Computed values

a free-standing (100) film of 8 cation layers cut from tetragonal (P42/nmc) ZrO2, indexed on a 3.6 × 3.6 × 5.2 Å cell, in-plane lattice relaxed, with areas as cut, bare
functional: r2SCAN+rVV10
remark: not checked against measurements; the film left that phase as it relaxed, and what it became depends on the search
effective co-ordination number of cation layer 1, counting inwards from each face and averaging the two: 5.9
effective co-ordination number of cation layer 2, counting inwards from each face and averaging the two: 6.7
effective co-ordination number of cation layer 3, counting inwards from each face and averaging the two: 6.6
effective co-ordination number of cation layer 4, counting inwards from each face and averaging the two: 6.6

unsupported 8-cation-layer HfO2 (110) slab cleaved from the monoclinic P21/c phase, 2 H2O(ads) per side per cell, cell area 38 Å²
functional: r2SCAN+rVV10
remark: not checked against measurements
effective co-ordination number of cation layer 1, counting inwards from each face and averaging the two: 6.4
effective co-ordination number of cation layer 2, counting inwards from each face and averaging the two: 6.9
effective co-ordination number of cation layer 3, counting inwards from each face and averaging the two: 6.7
effective co-ordination number of cation layer 4, counting inwards from each face and averaging the two: 6.75